Calculated properties

ordered Zn3Ga0.5Al1.5O6 (Cm, monoclinic), +2% [001] uniaxial strain | PBE | largest Al–ligand distance in the first coordination shell: 2.103 angstrom | mean transverse strain ε_trans: -0.725 %
Ga2Al2GeO8 (Cm, monoclinic), (001) biaxial strain, ε = +1.6% | PBE | largest Al–ligand distance in the first coordination shell: 2.029 angstrom | out-of-plane strain normal to (001): -0.982 %